DFT results

We ran HISS on substitutional Ru on the Ga site (Ru_Ga) in wurtzite gallium(III) nitride (total magnetic moment 3 μB for q = 0 and 4 μB for q = -1, metastable configuration at q = 0) (remark: a lower electronic state was found; the spin is unsure; such values missed their lab check) and found that its vertical emission energy if radiative (electron capture at charge 0) is 0.66 eV, its vertical photoionization energy (electron release from charge -1) is 2.21 eV, its vertical emission energy if radiative (hole capture at charge -1) is 1.85 eV and its vertical photoionization energy (hole release from charge 0) is 3.40 eV.